Computed values

| compound | symmetry | theory | remark | ΔH$_{f}$ [eV per atom] |
|---|---|---|---|---|
| Ba$_{2}$ZnAsBi | Cmc2$_{1}$, #36 | SG4 | doubtful: it includes the strain energy of another functional's geometry | -0.78 |
| Cr$_{2}$NbB$_{4}$ | Immm, #71 | RPA@r²SCAN | - | -0.56 |
| HfAgF6 | R-3 | SevenNet-0 (machine-learned potential) | - | -2.75 |
| Ti6CoPd | I4/mmm | DFT (PBEsol) | - | -0.24 |